Computed values

Task: estimate the transition-state theory on rev-vdW-DF2//r2SCAN+rVV10 (no better than guessing on published processes) result for the initial uptake of bis(ethylcyclopentadienyl)ruthenium after the inhibitor 1,2-ethanedithiol (100 Pa; a layer with a one-molecule gap in each cell wherever it stays) on clean Ru(0001) vs. SiOCH modelled as methylated a-SiO2 with 2.8 Si-CH3/nm² and 1.4 OH/nm² (precursor partial pressure 10 Pa) (remark: this method missed its lab check on sticking probabilities; first steps on ideal surfaces, not a film's selectivity; one patch of a glass that a learned potential made; the limits are for a further step that takes 1 s or no time; the slab may have a lower form; this approach missed its lab check on selectivity; uptake on Ru(0001) may be too high; uptake on SiOCH may be too high).
Answer: lower bound on the base-10 logarithm of the uptake rate on Ru(0001) relative to SiOCH at 150 °C 19.1 and upper estimate of log10 of the uptake rate on Ru(0001) relative to SiOCH at 150 °C 22.0